Simulation summary

* Ca3V2H4Si2O8 [I-42d, No. 122]: DFT-r2SCAN formation energy per atom -2.33 eV/atom